DFT results

r2SCAN+rVV10 run on Al₃PS₃ [Cm] finished: magnetic moment = 0.00 μB per atom